First-principles data

Crystal & Space group & System & Functional & Remark & Result \\
\hline
Nb₅Hf & C2/m & -1.5% [100] uniaxial strain & r2SCAN & - & mean atomic volume 18.6 Å^3/atom \\
Cd₄S₃Te & Amm2 & - & r2SCAN & without LO-TO splitting & highest phonon wavenumber at q = 0 (without LO–TO splitting) 277 cm^-1 \\
HfMoS₂Te₂ & P-6m2 & - & r²SCAN+rVV10 & without LO-TO splitting & highest phonon wavenumber at q = 0 (without LO–TO splitting) 377 cm^-1 \\
Ca₃SnF₂ & Cmcm & - & r²SCAN+D3(BJ) & doubtful & hole effective mass (harmonic mean over directions) 0.572 m₀ \\
BaSrCa2Sb2O & I4mm & -1.2% biaxial strain in the (001) plane & PBEsol0 & without LO-TO splitting & highest phonon wavenumber at q = 0 (without LO–TO splitting) 310 cm^-1 \\
LaZn₂Ge₂ & C2/m & - & r2SCAN & - & electrical resistivity at 300 K 38.8 μΩ cm \\
K₂PdH₆ & Fm-3m & - & r²SCAN+D3(BJ)-ATM & - & me* 0.58 m₀ \\
SrRh₂Sb₂ & P3₂21 & - & r2SCAN & - & formation energy -0.69 eV per atom \\
BaTiNb₂O₈ & P-3m1 & +3% [11-20] uniaxial strain & rev-vdW-DF2 & - & computed lowest direct bandgap 2.822 eV \\
BiAsO4 & I41/a & -0.5% biaxial strain in the (110) plane & vdW-DF3-opt2 & - & computed bandgap 3.03 eV \\
HfTiRu2 & Fm-3m & +1.2% biaxial strain in the (001) plane & rSCAN & doubtful & Fermi-surface average of vF 4.942 10⁵ m/s \\
GaTaO4 & Cmmm & +3% uniaxial strain along [100] & PBEsol & - & elastic strain energy 15.29 meV per atom; σ (uniaxial, tension positive) 14.96 GPa \\